CsVOBr4 [C2] / r2SCAN+rVV10 / electron m* (∥ c): 1.7 m_e / m_e* along b: 9.8 m_e
CaFe2F10 [Pc] / r2SCAN+U / m_e* at 3° from a: 15 m_e / m_e* along b: 40 m_e
TlHgCl3 [Pnma] / r2SCAN+rVV10 / electron m* (∥ c): 0.57 m_e / m_e* along b: 0.90 m_e / electron m* (∥ a): 2.1 m_e
Cs2PdNp3O12 [R-3m] / r²SCAN / m_n* parallel to the (001) plane: 9.5 m_e / electron m* (∥ c): 3.7 m_e
Tl2ReI2Br4 [C2/m] / r2SCAN+rVV10 / m_e* along b: 1.1 m_e / m_e* at 16° from a: 1.2 m_e / electron effective mass m_e* at 16° from the (001) normal: 3.8 m_e
Ca4O3(OH)2 [P-3m1] / r2SCAN+rVV10 / m_n* parallel to the (001) plane: 0.67 m_e / electron m* (∥ c): 3.4 m_e
CoAuS2 [P2/c] / r²SCAN / electron effective mass along an axis tilted 22 degrees from [10−1]: 0.10 m_e / electron effective mass along an axis tilted 14 degrees from [101]: 0.43 m_e / m_e* along b: 0.48 m_e
Li5MoBr8 [Cmmm] / r2SCAN+U / electron m* (∥ c): 19 m_e / electron m* (∥ a): 19 m_e
K2PtO3 [P63/mcm] / r²SCAN / m_n* parallel to the (001) plane: 7.1 m_e / electron m* (∥ c): 1.2 m_e
C18H26N6O10 [P-1] / r2SCAN+rVV10 / electron effective mass at 2° from the b axis: 1.9 m_e / effective electron mass at 4° to the a* axis: 3.2 m_e
Rb2NaSnOF5 [I4mm] / r²SCAN / m_n* parallel to the (001) plane: 0.61 m_e / electron m* (∥ c): 0.54 m_e
LaN [Pmmn] / r²SCAN / m_e* along b: 0.26 m_e / electron m* (∥ a): 0.37 m_e / electron m* (∥ c): 0.80 m_e
SrHfV2O8 [C2/m] / r²SCAN / m_e* along b: 0.81 m_e / electron m* (∥ a): 1.2 m_e / electron m* (∥ c): 4.5 m_e
Na2CeScCl8 [P2/m] / r2SCAN+U / m_e* along b: 2.9 m_e
K3GaF6 [R-3] / r²SCAN / m_n* parallel to the (001) plane: 0.57 m_e / electron m* (∥ c): 0.56 m_e
CsHg2InBr4 [P1] / r2SCAN+rVV10 / electron effective mass along an axis tilted 21 degrees from [011]: 1.1 m_e / effective electron mass at 3° to the a* axis: 1.4 m_e / conduction-band effective mass at 19° from the c axis: 2.8 m_e